First-principles data

crystal	system	theory	remark	result
amorphous InGaZnO4 with an O vacancy, quenched at a rate of 270 K/ps	32 electron-trapping sites sampled, Fermi level at the CBM	HSE06	a learned potential made the glass; not checked against measurements	fraction of sites where charge state +2 has the lowest formation energy 66 %; fraction of sites where charge state 0 has the lowest formation energy 34 %
isolated system of one neutral germanium atom and one neutral lead atom	lowest electronic state found, head-on collision, vs. center-of-mass energy	scalar-relativistic Hartree-Fock	not checked against measurements	apsis of the collision at 300 eV 0.938 Å; apsis of the collision at 1000 eV 0.693 Å; apsis of the collision at 3000 eV 0.508 Å
bare C54-phase TiSi2(001)	reaction HfCl4 → HfCl3* + Cl* at a full inhibitor layer of trimethoxy(propyl)silane (bound by Si(nPr)(OMe)3 → SiC5H13O2* + CH3O*; 1.3 per nm²), 1.57 nm² supercell	rev-vdW-DF2//r2SCAN+rVV10	not checked against measurements; from a constrained structure, not a true saddle; the inhibitors move aside, over an unknown barrier; the slab has a lower form	transition-state energy referenced to the reactants at infinite separation -2.48 eV; change in transition-state energy on inhibition, inhibited minus uninhibited, most favourable site on each surface 0.74 eV
beta-silicon nitride	substitutional Re impurity at the Si site (Re_{Si}), total magnetic moment 0 μB for q = -1 and 1 μB for q = -2, metastable configuration at q = -2	DD-r2SCAN	one charge is never the lowest (negative U); from an extrapolated curve; such barriers missed their lab check, and real ones can be far lower	classical barrier for electron capture at charge state -1 (configuration-coordinate diagram) 0.13 eV
anatase (titanium dioxide)	substitutional Cu impurity at the Ti site (Cu_{Ti}), charge -1, spin 1, about D2d symmetry, nucleus: Ti with 6 O at 1.90 to 2.01 Å, 3.01 Å from the atom with the most spin, mean of 4 alike	DD-PBE0 on HSE06 geometries	hardly checked against measurements for such a metal	⁴⁷Ti Fermi contact term a_iso 0.73 MHz; dipolar hyperfine constant T for ⁴⁷Ti (A∥ = a_iso + 2T) 0.19 MHz
the gas-phase dissociative ionization e⁻ + TiCl2(NH2)2 → TiCl2(NH2) + NH2⁺ + 2 e⁻	-	PBE0-D3(BJ)//ωB97X-D3(BJ)	not checked against measurements	thermochemical threshold at 0 K 14.42 eV
free-standing 2H-WS2 monolayer with an adsorbed Cr atom	-	rev-vdW-DF2	not checked against measurements	uncharged-defect formation energy (μ_Cr from bulk bcc Cr) 3.25 eV
*AlBrI → *AlI + *Br on Al3Ta(110) (Al-terminated)	-	optB88-vdW//rev-vdW-DF2	this method puts whole depositions too far uphill; the surface itself rearranges	reaction energy at infinite separation of the adsorbed species 0.39 eV
amorphous 5:1:6 indium-gallium-zinc oxide	In atom (neighbours O at 2.12, 2.14, 2.16, 2.16 and 2.22 Å; nearest metal Zn at 3.05 Å; 2.89 Å from the defect) at interstitial H (charge +1; as a hydroxyl; nearest metals Zn at 2.6 Å, Ga at 2.7 Å, Zn at 2.8 Å, Zn at 2.8 Å and In at 2.9 Å)	r2SCAN	such values missed their lab check, which had only other elements; a learned potential made the glass	¹¹⁵In quadrupolar coupling constant C_Q 245 MHz; η (EFG) 0.71
Ru_5/SiO2(101) (α-cristobalite, 4.9 NH2 nm⁻²)	unreacted with the surface	r2SCAN+rVV10	this method missed its lab check; may include a change of the surface itself; the surface is metastable, as it has a lower form	energy of the heaped or upright form less the flat-lying form -1.94 eV
diamond (carbon)	substitutional Mg impurity (Mg_{C}), charge 0, spin 1, about C3v symmetry, nucleus: C with 4 C at 1.53 to 1.54 Å, 3.7 Å from the atom with the most spin, mean of 6 alike	r2SCAN on HSE06 geometries	in a test radical the isotropic part was over 25% off the all-electron value	isotropic ¹³C hyperfine coupling constant 3.14 MHz; dipolar part of the ¹³C hyperfine interaction, (A∥ − A_iso)/2 0.85 MHz
Al-terminated Al3Ti(110) surface with one Al atom at 1.1 Å depth replaced by O	off-site relaxation of O	RPBE on rescaled rev-vdW-DF2 geometries	the same calculation in rev-vdW-DF2 missed its lab check on pure metals; metastable, as a structure with a displaced host atom lies lower	energy to replace one aluminum atom with oxygen, using gaseous H2O minus H2 as the source and solid aluminum as the sink 0.67 eV; seg. energy (ref. like site at depth 4.0 Å, negative favors this site) -0.55 eV